Computed values

Calculations on the (001) surface of Sr4YBi2AlO12 in P-1 (against: water) with band alignment in G0W0 (on r2SCAN's bands) (remark: from the mean of two faces 1.7 eV apart) yield an ionization energy (G0W0) of 6.34 eV, an electron affinity χ at the G_0W_0 level of 2.82 eV, a height of the G0W0 conduction band minimum above the proton reduction level at pH 7 of 1.21 eV, a G0W0 driving force for oxygen evolution at pH 7 of 1.08 eV and a lesser of the water reduction and oxidation margins at pH 7 from G_0W_0 band edges of the most stable face of 1.08 eV.

With band alignment in G0W0 (on r2SCAN's bands), we obtain for the LiGeSeS (100) surface in P$\bar{1}$, no. 2 (against: water) an ionization energy (G0W0) of 6.14 eV, an electron affinity χ at the G_0W_0 level of 3.28 eV, a height of the G0W0 conduction band minimum above the proton reduction level at pH 7 of 0.75 eV, a G0W0 driving force for oxygen evolution at pH 7 of 0.89 eV and a lesser of the water reduction and oxidation margins at pH 7 from G_0W_0 band edges of the most stable face of 0.75 eV.

With band alignment in G0W0 (on r2SCAN's bands), we obtain for the Nb$_3$V$_5$O$_{20}$ (100) surface in P4, no. 75 (remark: from the mean of two faces 0.4 eV apart; a learned potential puts a cut that couldn't be used 0.43 J/m² lower) an ionization energy (G0W0) of 9.09 eV and a G0W0 electron affinity of the most stable surface of 6.07 eV.

Calculations on the HfRe$_2$N$_6$ (010) surface in C2/c, no. 15 with band alignment in G0W0 (on r2SCAN's bands) (remark: a learned potential puts a cut that couldn't be used 0.29 J/m² lower) yield an ionization energy (G0W0) of 8.01 eV and an electron affinity χ at the G_0W_0 level of 6.14 eV.

Calculations on the LiBa$_3$LaTeO$_8$ (010) surface in Cmcm, no. 63 with band alignment in G0W0 (on r2SCAN's bands) (remark: the crystal distorts in a learned potential) yield an ionization energy (G0W0) of 5.46 eV and an electron affinity χ at the G_0W_0 level of 0.55 eV.

With band alignment in G0W0 (on r2SCAN's bands), we obtain for the Cs$_3$TaP$_8$ (101) surface in I4/mcm, no. 140 (remark: about 1.0 eV less on a face of like energy) an ionization energy (G0W0) of 5.33 eV and a G0W0 electron affinity of the most stable surface of 2.91 eV.

With band alignment in G0W0 (on r2SCAN's bands), we obtain for the Li$_6$Nb$_5$WOF$_{35}$ (001) surface in P1, no. 1 (remark: from the mean of two unlike faces) an ionization energy (G0W0) of 12.01 eV and a G0W0 electron affinity of the most stable surface of 4.30 eV.

Calculations on the Ta$_2$Mo$_2$O$_{11}$ (0001) surface in R$\bar{3}$m, no. 166 with band alignment in G0W0 (on r2SCAN's bands) yield an ionization energy (G0W0) of 9.96 eV and a G0W0 electron affinity of the most stable surface of 5.40 eV.

With band alignment in G0W0 (on r2SCAN's bands), we obtain for the lanthanum orthoborate (01$\bar{1}$8) surface in R$\bar{3}$c, no. 167 (atoms: as cut) an ionization energy (G0W0) of 7.09 eV and an electron affinity χ at the G_0W_0 level of -0.06 eV.

Calculations on the Tm$_4$MgC$_2$S$_2$Br$_2$ (0001) surface in P$\bar{3}$m1, no. 164 (against: TiO2) with band alignment in G0W0 (on r2SCAN's bands) (remark: 4f levels left out) yield an ionization energy (G0W0) of 6.38 eV, an electron affinity χ at the G_0W_0 level of 4.76 eV, a G0W0 hole injection barrier from rutile TiO$_2$ of -1.78 eV and a G0W0 quasiparticle barrier height min(Φ$_e$, Φ$_h$) from TiO$_2$ (rutile) of -1.78 eV.

Calculations on the (001) surface of InNbMoO7 in P21/m with band alignment in G0W0 (on r2SCAN's bands) yield an ionization energy (G0W0) of 9.48 eV and a G0W0 electron affinity of the most stable surface of 6.40 eV.

With band alignment in G0W0 (on r2SCAN's bands), we obtain for the indium sesquioxide (0001) surface in P$\bar{3}$, no. 147 an ionization energy (G0W0) of 9.28 eV and a G0W0 electron affinity of the most stable surface of 6.60 eV. Experiment gives In2O3 (Ia-3) an ionisation energy of 8.15 eV and an electron affinity of 4.45 eV.

Calculations on the PbTiO$_4$ (10$\bar{1}$) surface in P2$_1$/c, no. 14 with band alignment in G0W0 (on r2SCAN's bands) (remark: about 1.2 eV more on a face of like energy) yield an ionization energy (G0W0) of 8.22 eV and a G0W0 electron affinity of the most stable surface of 6.00 eV.

With band alignment in G0W0 (on r2SCAN's bands), we obtain for the rutile germanium oxide (100) surface in P4$_2$/mnm, no. 136 an ionization energy (G0W0) of 10.12 eV.

Calculations on the Rb$_5$CuSb$_2$ (10$\bar{1}$1) surface in R$\bar{3}$m, no. 166 with band alignment in G0W0 (on r2SCAN's bands) yield an ionization energy (G0W0) of 2.52 eV and an electron affinity χ at the G_0W_0 level of 0.81 eV.